Calculated properties

| Formula | System | Method | Remark | Result |
|---|---|---|---|---|
| hydroxylated monoclinic ZrO2(-111), with 4.5 bridging OH per nm² | surface O atom (bonded to 3 Zr, and to Cl of the adsorbate; 0.8 Å below the adsorbate-free surface's top heavy atom) beside reacted ClF3 (split into ClF (on O) and 2 × F (on Zr)), coverage 0.75 per nm² | r2SCAN ΔSCF on r2SCAN+rVV10 geometries | its lab check passed, but had no case like this; other products may be lower | O 1s core-electron binding energy (CEBE) from the adsorbate-free substrate's vacuum level on a scale anchored to one measured line 536.09 eV; O 1s core-level shift with respect to the substrate line 1.43 eV; O 1s CLS in the initial-state approximation, relative to the substrate peak 1.41 eV; ΔBE_final(O 1s) vs. substrate peak 0.02 eV |
| pristine (0001) facet of α-phase Al2O3 | surface O atom (bonded to 3 Al; 0.1 Å below the surface's top heavy atom; one of 21 alike) | HSE06 ΔSCF on r2SCAN+rVV10 geometries | - | O 1s photoelectron peak position on a vacuum-referenced binding-energy scale calibrated with one experimental line 535.40 eV; O 1s core-level shift with respect to the substrate line 0.16 eV |
| amorphous InGaZnO4 with a surface OH density of 6.9 nm⁻² | surface O atom (bonded to H and Ga, and to In of the adsorbate; 0.8 Å above the adsorbate-free surface's top heavy atom) beside intact adsorbed InCp, adsorbed at an areal density of 0.86/nm² | r2SCAN ΔSCF on r2SCAN+rVV10 geometries | its lab check passed, but had no case like this; one small patch, and a learned potential made the glass; the surface is metastable, as it has a lower form; partly dissociated, with a bond stretched by over 18% | O 1s core-electron binding energy (CEBE) from the adsorbate-free substrate's vacuum level on a scale anchored to one measured line 536.40 eV; O 1s core-level shift with respect to the substrate line 1.86 eV; O 1s CLS in the initial-state approximation, relative to the substrate peak 0.69 eV; ΔBE_final(O 1s) vs. substrate peak 1.17 eV |
| (0001) face of ruthenium with 25% of its hcp hollows filled by oxygen in a 2×2 superstructure | surface O atom (bonded to 3 Ru, and to Ru of the adsorbate; 0.1 Å above the adsorbate-free surface's top heavy atom) beside the adsorbed product of the step Ru(EtCp)2 → Ru(EtCp)* + EtCp*, adsorbed at an areal density of 0.99/nm² | RPBE ΔSCF on r2SCAN+rVV10 geometries | its lab check passed, but had no case like this; the product may have lower forms | O 1s binding energy (referenced to the Fermi level, calibrated to one measured line) 530.56 eV |